Compound, Symmetry, Functional, Result, experimental value
Sr2Mg2Sb3, C2/m, r²SCAN+rVV10, mass density 4.49 g/cm^3; E_hull (compound itself excluded from the hull) 15 meV atom⁻¹; energy of cohesion 3.25 eV per atom, -
Gd2MgPtO6, P21/c, r²SCAN, mass density 8.89 g/cm^3; E_hull (compound itself excluded from the hull) -1 meV atom⁻¹; energy of cohesion 5.97 eV per atom, -
Ag3VO4, I-42m, r²SCAN, mass density 6.00 g/cm^3; E_hull (compound itself excluded from the hull) 37 meV atom⁻¹; energy of cohesion 4.29 eV per atom, -
SrTe2, I4/mcm, r²SCAN, mass density 5.39 g/cm^3; E_hull (compound itself excluded from the hull) 22 meV atom⁻¹; energy of cohesion 3.45 eV per atom, -
alpha-MnTe, -, r²SCAN, mass density 6.19 g/cm^3; E_hull (compound itself excluded from the hull) 48 meV atom⁻¹; energy of cohesion 3.31 eV per atom, "density 6.2 g/cm³ (hexagonal), cohesive energy 585 kJ/mol (heats of formation)"
ScMoO2, C2/c, r²SCAN+U, mass density 5.14 g/cm^3; E_hull (compound itself excluded from the hull) 277 meV atom⁻¹, -
NaScSi2O6, C2/c, r²SCAN, mass density 3.21 g/cm^3; E_hull (compound itself excluded from the hull) -32 meV atom⁻¹; energy of cohesion 6.31 eV per atom, -
Fe3NiP2, P-62m, r²SCAN, mass density 7.24 g/cm^3; E_hull (compound itself excluded from the hull) 5 meV atom⁻¹; energy of cohesion 4.61 eV per atom; DOS at the Fermi level 0.43 per eV per atom, -
InGa3O6, P-1, r²SCAN+rVV10, mass density 6.19 g/cm^3; E_hull (compound itself excluded from the hull) 16 meV atom⁻¹; energy of cohesion 4.96 eV per atom, -
Sr2CoO3, Immm, r²SCAN, mass density 5.44 g/cm^3; E_hull (compound itself excluded from the hull) 6 meV atom⁻¹; energy of cohesion 5.19 eV per atom; DOS at the Fermi level 0.16 per eV per atom, -
YbP, Fm-3m, r²SCAN, mass density 7.69 g/cm^3; E_hull (compound itself excluded from the hull) -54 meV atom⁻¹; energy of cohesion 4.17 eV per atom; DOS at the Fermi level 2.11 per eV per atom, "density 7720 kg/m³ (NaCl structure, single crystal, X-ray lattice constants)"
NaIn2Ga, Pnma, r²SCAN+rVV10, mass density 5.66 g/cm^3; E_hull (compound itself excluded from the hull) 21 meV atom⁻¹; energy of cohesion 2.53 eV per atom; DOS at the Fermi level 0.33 per eV per atom, -
MgCr2B6, Immm, r²SCAN, mass density 3.99 g/cm^3; energy of cohesion 5.33 eV per atom; DOS at the Fermi level 0.37 per eV per atom, -
AgZnGaTe3, I-42d, r²SCAN, mass density 5.78 g/cm^3; E_hull (compound itself excluded from the hull) 10 meV atom⁻¹; energy of cohesion 2.74 eV per atom, -
LiBa3N, P63/mmc, r²SCAN, mass density 3.50 g/cm^3; E_hull (compound itself excluded from the hull) -12 meV atom⁻¹; energy of cohesion 2.87 eV per atom; DOS at the Fermi level 0.59 per eV per atom, -
V3Co20B6, Fm-3m, r²SCAN, mass density 8.30 g/cm^3; E_hull (compound itself excluded from the hull) 66 meV atom⁻¹; energy of cohesion 5.21 eV per atom; DOS at the Fermi level 0.79 per eV per atom, -
Y4CI5, C2/m, optB86b-vdW, mass density 5.54 g/cm^3; E_hull (compound itself excluded from the hull) -20 meV atom⁻¹; DOS at the Fermi level 0.46 per eV per atom, -
Cs2LiTbCl6, Fm-3m, r²SCAN, mass density 3.69 g/cm^3; E_hull (compound itself excluded from the hull) -19 meV atom⁻¹, -
SrMg2UN4, I-42m, r²SCAN, mass density 6.16 g/cm^3; E_hull (compound itself excluded from the hull) 283 meV atom⁻¹; energy of cohesion 4.75 eV per atom, -
TbCu2In, Fm-3m, r²SCAN+rVV10, mass density 9.43 g/cm^3; E_hull (compound itself excluded from the hull) 28 meV atom⁻¹; DOS at the Fermi level 0.32 per eV per atom, -
TbNiIn2, Cmcm, r²SCAN+rVV10, mass density 9.15 g/cm^3; E_hull (compound itself excluded from the hull) -17 meV atom⁻¹; DOS at the Fermi level 0.43 per eV per atom, -
InAlO3, P63/mmc, r²SCAN, mass density 5.80 g/cm^3; E_hull (compound itself excluded from the hull) 32 meV atom⁻¹; energy of cohesion 5.45 eV per atom, -
MgIn8, I4/mmm, rev-vdW-DF2, mass density 6.69 g/cm^3; E_hull (compound itself excluded from the hull) 5 meV atom⁻¹; DOS at the Fermi level 0.39 per eV per atom, -
half-Heusler TiPdSn, -, r²SCAN, mass density 7.70 g/cm^3; E_hull (compound itself excluded from the hull) -105 meV atom⁻¹; energy of cohesion 4.63 eV per atom, -
Dy3GaO6, Cmc21, r²SCAN0, mass density 8.33 g/cm^3; E_hull (compound itself excluded from the hull) -1 meV atom⁻¹, -
LiMgVO4, Cmcm, r²SCAN+rVV10, mass density 3.27 g/cm^3; E_hull (compound itself excluded from the hull) -5 meV atom⁻¹; energy of cohesion 5.59 eV per atom, -
B3 BeSe, -, r²SCAN, mass density 4.23 g/cm^3; E_hull (compound itself excluded from the hull) -939 meV atom⁻¹; energy of cohesion 4.11 eV per atom, "density 4.315 g/cm³ (sphalerite), cohesive energy 725 kJ/mol (heats of formation)"
Cd3SbCl3, Pm, r²SCAN+rVV10, mass density 4.20 g/cm^3; E_hull (compound itself excluded from the hull) 96 meV atom⁻¹; energy of cohesion 2.38 eV per atom, -
Bi2VO5, Ama2, r²SCAN+U, mass density 8.13 g/cm^3; E_hull (compound itself excluded from the hull) 112 meV atom⁻¹, -
Ti3WC4, Pm-3m, r²SCAN, mass density 7.71 g/cm^3; E_hull (compound itself excluded from the hull) 25 meV atom⁻¹; energy of cohesion 7.34 eV per atom; DOS at the Fermi level 0.30 per eV per atom, -
Co3Te8, R-3, r²SCAN, mass density 7.69 g/cm^3; E_hull (compound itself excluded from the hull) 39 meV atom⁻¹; energy of cohesion 3.04 eV per atom; DOS at the Fermi level 0.18 per eV per atom, -
CaNi2(O2)(PO4)2, Fddd, r²SCAN+U, mass density 3.85 g/cm^3; E_hull (compound itself excluded from the hull) 53 meV atom⁻¹; DOS at the Fermi level 0.25 per eV per atom, -